DFT (PBE) predicts that Ga<sub>5</sub>InN<sub>6</sub> (space group No. 156) (+1% (0001) biaxial strain, out-of-plane dimension fixed) has a computed E<sub>g</sub>^dir of 0.675 eV.
TPSS predicts that In<sub>5</sub>Al<sub>2</sub>P<sub>5</sub>Sb<sub>2</sub> (space group No. 160) (remark: doubtful: it includes the strain energy of another functional's geometry) has an E<sub>form</sub> of -0.19 eV/atom.